Task: estimate the optB88-vdW result for BePb4SSe4 (space group R3m).
Answer: direction-averaged hole mass m_h (harmonic mean) 0.621 m0

Q: What does MACE-MPA-0 (machine-learned potential) give for AlCOY (space group R-3m)?
A: The mean atomic volume is 13.6 Å³ per atom.

Q: What does DFT (PBEsol) give for the Ti-Ni-Pd compound Ti2Ni3Pd3 (space group C222) (remark: doubtful: it relaxed to a cell whose proportions differ from the given one's by over 8%)?
A: The polycrystalline longitudinal sound velocity is 5.825 km/s, the isotropic aggregate V_S is 3.006 km/s and the elastic-constant Debye temperature T_D is 425.8 K.

Q: What does HSE03 give for Nb2C (space group P-3m1)?
A: The mean atomic volume is 13.9 Å³ per atom.

Q: What does HSE06 hybrid DFT give for AlB2N3 (space group Cmc2_1) (at 12 GPa)?
A: The theoretical E_g^dir is 6.077 eV.

Task: estimate the r2SCAN meta-GGA result for Be4CdTe5 (space group I-4m2).
Answer: mean atomic volume 24.9 Å³ per atom

Task: estimate the PET-OMat-S+D3(BJ) (machine-learned potential) result for SeTeZn2 (space group I-42d).
Answer: lowest optical-branch frequency at the BZ center (negative for an imaginary mode) 54.53 cm⁻¹, lattice thermal conductivity at room temperature, averaged over x, y and z 10.02 W/m-K, lattice contribution to the thermal conductivity normal to the c axis at room temperature 10.18 W/m-K, c-axis lattice thermal conductivity at room temperature 9.678 W/m-K and average κ_L at room temperature (isotopically pure) 10.37 W/m-K

Q: What does DFT (PBEsol) give for HSSc (space group P-6m2)?
A: The mean atomic volume is 12.0 Å³ per atom.

Q: What does HSE06 hybrid DFT give for Sr5MgS6 (strontium magnesium sulfide) (space group C2/m) (+1.2% uniaxial strain along [010])?
A: The lowest optical-branch frequency at the BZ center (negative for an imaginary mode) is 72.68 cm⁻¹.

Q: What does PET-OMat-S (machine-learned potential) give for LiAlTe2 (space group P3m1)?
A: The ΔE_f is -0.60 eV per atom.

Task: estimate the HSEsol result for TiMo5Sb2 (space group P-4m2).
Answer: theoretical band gap 0.00 eV

Task: estimate the TPSS result for the Zr-Ag-Zn compound Zr4AgZn (space group P4/mmm).
Answer: theoretical band gap 0.00 eV

Task: estimate the WC result for the Ti-In compound Ti3In (space group Fmmm).
Answer: mean atomic volume 17.4 Å³ per atom

Q: What does DFT-LDA give for mercury(II) telluride (space group F-43m) (+2% uniaxial strain along [111])?
A: The E_strained − E_unstrained is 2.167 meV/atom and the applied uniaxial stress (σ > 0 for tension) is 1.159 GPa.

Task: estimate the PET-OMat-S (machine-learned potential) result for the Hf-Pt-Zn compound HfPtZn (space group P-62m).
Answer: ΔE_f -0.83 eV per atom

Task: estimate the AM05 result for CsKS2 (cesium potassium sulfide) (space group Imm2).
Answer: mean atomic volume 37.5 Å³ per atom

Q: What does MS-B86bl give for Cd3HgS3Se (space group R3m)?
A: The ΔE_f is -0.45 eV per atom.

Task: estimate the SevenNet-0 (machine-learned potential) result for rhombohedral YOF (space group R-3m).
Answer: highest Γ-point phonon frequency of the simulation cell 534.9 cm⁻¹

Q: What does LC-ωPBE give for NaPbIrH6 (sodium lead iridium hydride) (space group F-43m) (remark: without LO-TO splitting)?
A: The highest-frequency Γ mode without LO–TO splitting is 2087 cm⁻¹.

Task: estimate the DFT (PBEsol) result for the Ag-Sn compound Ag5Sn (space group P-62m) (-1% biaxial strain in the (0001) plane).
Answer: lowest optical-branch frequency at the BZ center (negative for an imaginary mode) 64.66 cm⁻¹

Q: What does r2SCAN+D3(BJ) give for rhombohedral Bi2Te3 (space group R-3m) (-2.4% uniaxial strain along [1-100])?
A: The unit-cell edge length a is 4.322 Å, the lattice parameter c is 31.67 Å, the calculated density is 7.669 g/cm³, the avg. NN distance r_NN is 3.081 Å, the shortest bond length from Bi to its first coordination sphere is 3.041 Å and the maximum first-shell bond length around bismuth is 3.250 Å.
Experimentally, unstrained Bi2Te3 (R-3m) has a density of 7.73 g/cm³ (298 K). Experimentally, unstrained Bi2Te3 (tetradymite, R-3m) has a = 4.383, c = 30.487 Å (298 K).

Task: estimate the r2SCAN meta-GGA result for Ti2NbMoN2 (space group P4mm) (remark: doubtful: the cells may differ in a second way, such as a distortion that only some of them made, so their differences needn't come from the stated change).
Answer: enthalpy of mixing ΔH_mix from the P4/nmm end members TiMoN and TiNbN 39.25 meV/atom

Q: What does r2SCAN meta-GGA give for Ca6HfS6Se2 (space group Fm-3m)?
A: The ΔE_f is -2.30 eV per atom.

Task: estimate the DFT (PBEsol) result for HfZr2TiO8 (hafnium zirconium titanium oxide) (space group Pm) (at 1.5 GPa).
Answer: unit-cell edge length a 6.323 Å, lattice constant b 3.935 Å, lattice parameter c 9.406 Å, calculated density 3.809 g/cm³, avg. NN distance r_NN 1.924 Å and shortest bond length from Hf to its first coordination sphere 1.938 Å